According to HSEsol, NbRuBi (No. 216) has a calculated band gap of 1.1 eV.
As measured, Mg0.5Zn0.5O (alloy) has a band gap of 4.5 eV (film, metastable solid solution). At the an optimally tuned hybrid with spin-orbit coupling level, MgZnO2 (No. 227) shows a calculated band gap of 5.6 eV.
At the G0W0 with spin-orbit coupling level, AcBiO2Te (No. 107) shows a calculated band gap of 1.0 eV.
At the hybrid DFT (HSE06) level, LaAl3O6 (No. 15) shows a calculated band gap of 5.7 eV.
According to r2SCANh, Pb15PdZr4Ti12O48 (No. 8) has a calculated band gap of 3.2 eV.
According to DFT (r2SCAN), Ca2Ru2Al2B (P4/mmm) has a calculated band gap of 0.0 eV.
According to DFT (r2SCAN), BaYPt4 (No. 216) has a calculated band gap of 0.0 eV.
According to hybrid DFT (HSE06), Ba3(AsO4)2 (R-3m) has a calculated band gap of 6.3 eV.